Simulation summary

## BaAs$_2$Bi (C2/m, monoclinic)
PBEsol results
remark: without LO-TO splitting
highest optical phonon frequency at Γ: 219 cm^-1

## YNbS$_4$ (yttrium niobium sulfide) (I4$_1$/a, tetragonal)
r2SCAN results
remark: without LO-TO splitting
highest optical phonon frequency at Γ: 419 cm^-1

## rubidium barium platinum oxide (Rb2BaPtO4) (I-4m2)
HSE03 results
remark: without LO-TO splitting
highest optical phonon frequency at Γ: 728 cm^-1

## Cd$_3$Hg$_2$S$_4$Te (R3m, rhombohedral)
PBEsol results
remark: without LO-TO splitting
highest optical phonon frequency at Γ: 283 cm^-1